{"compound": "tetragonal ordered Sn0.2Si0.8C", "space_group": "I-4m2", "method": "hybrid DFT (HSE06)", "calculated Eg^dir [eV]": 2.087}
{"compound": "La2YAlO6", "space_group": "P3m1", "method": "DFT-PBE", "calculated Eg^dir [eV]": 2.884}
{"compound": "monoclinic SrC2N2S2", "space_group": "C2/c", "method": "HSE06@PBE", "calculated Eg^dir [eV]": 5.000}
{"compound": "monoclinic RbGeBrI2", "space_group": "Cm", "system": "ε_[001] = +2.4%, uniaxial", "method": "PBE0", "calculated Eg^dir [eV]": 2.186}
{"compound": "TiGe2O6", "space_group": "C2", "method": "hybrid DFT (HSE06)", "calculated Eg^dir [eV]": 6.086}
{"compound": "ordered W0.5Mo0.5S2", "system": "atomically thin sheet", "method": "PW91", "calculated Eg^dir [eV]": 1.806}
{"compound": "antifluorite rubidium sulphide", "system": "biaxial ε∥ = -1%, (001) plane", "method": "DFT (r2SCAN)", "calculated Eg^dir [eV]": 2.767}
{"compound": "LuVS4", "space_group": "I41/amd", "method": "hybrid DFT (HSE06)", "calculated Eg^dir [eV]": 1.490}